Simulation summary

MACE-MPA-0 (machine-learned potential) gives Na2H8AsPO10 (Pm, No. 6) (at a pressure of 3 GPa) a V/N of 10 Å³ per atom.
PBEsol gives CaCoSi2O6 pyroxene (NSP calculation) (remark: doubtful) an energy difference ΔE relative to the calculation started from ferromagnetic (FM) order of 728.4 meV per Co atom.
PBEsol gives MnFePtCo (Pmmm, No. 47) (biaxial ε∥ = -0.5%, (100) plane) a V/N of 12 Å³ per atom.
revPBE+D3(BJ) predicts that Ga3As2Sb (Imm2) (-3% biaxial strain in the (100) plane) has a calculated lowest direct band-gap energy E_dir of 0.346 eV.
PBEsol gives ordered LiTa0.5Nb0.5O3 (P4/mmm, No. 123) a lowest optical phonon frequency at Γ (imaginary shown as negative) of -233.6 cm^-1, an average electronic part of the relative permittivity of 5.723, a static refractive index n(0) averaged over directions of 2.392 and a signed birefringence (nε − nω) of -0.002.
PET-OMat-S (machine-learned potential) gives half-Heusler yttrium platinum bismuth (biaxially strained by -4.5% in the (111) plane, cell otherwise fixed) a strain-induced change in total energy of 75.28 meV per atom and a ⟨σ∥⟩ (tension positive) of -11.73 GPa.
PBEsol gives Ni2Si (dinickel silicide) (Pnma, No. 62) an average DOS within approximately ±0.4 eV of the Fermi level of 0.414 states/eV per atom.
LDA predicts that Mn2NiAuSb2 (R3m, No. 160) (at a pressure of 2 GPa) has a calculated energy band gap of 0.0 eV.
PBEsol predicts that Zr2TiN3 (P21/m) (-1% biaxial strain in the (010) plane) has a unit-cell edge length a of 5.393 angstrom, a unit-cell edge length b of 3.172 angstrom, a lattice parameter c of 7.622 angstrom, a crystallographic density Dx of 6.936 g/cm3, an average nearest-neighbor distance ⟨dNN⟩ of 2.164 angstrom and a min. Ti–1NN distance of 2.115 angstrom.
PBE gives NaMnF4 (P21/c, No. 14) (biaxial ε∥ = +1%, (001) plane) a largest local magnetic moment (spin contribution) of 3.684 μ_B, a strain-induced change in total energy of 0.274 meV per atom and a ⟨σ∥⟩ (tension positive) of 0.724 GPa. Experimentally, unstrained NaMnF4 (P21/c) has an ordered moment of 3.52 μB (for Mn, neutron diffraction).
rev-vdW-DF2 predicts that GeZrCSn (P3m1, No. 156) has an average DOS within approximately ±0.2 eV of the Fermi level of 0.636 states/eV per atom.
PET-OMat-S (machine-learned potential) gives Rb2InScSe4 (I-42m) (remark: without LO-TO splitting) a highest phonon wavenumber at q = 0 (without LO–TO splitting) of 262 cm^-1.
PBE gives Mo4AlS8 (F-43m, No. 216) (remark: doubtful: it includes the strain energy of another functional's geometry) an E_form of -0.9 eV/atom.
PBEsol gives NaCuCl2 (R-3m) (on the lattice of NaCuBr2) a calculated energy band gap of 0.9 eV.
PET-OMat-S (machine-learned potential) predicts that ScGa3N4 (P-6m2) has a V/N of 12 Å³ per atom.
r2SCAN gives hawleyite (cadmium monosulfide) a polycrystalline shear modulus in the Voigt-Reuss-Hill approximation of 17.02 GPa, a Young's modulus E in the Hill approximation of 46.73 GPa, an elastic stiffness constant C11 of 73.39 GPa, an elastic stiffness constant C12 of 55.16 GPa and an elastic stiffness constant C44 of 25.82 GPa. In experiments on CdS (P63mc), the Young's modulus is 41 GPa (polycrystal, 298 K). In experiments on CdS (hexagonal, P63mc), the shear modulus is 15 GPa (polycrystal, 293 K).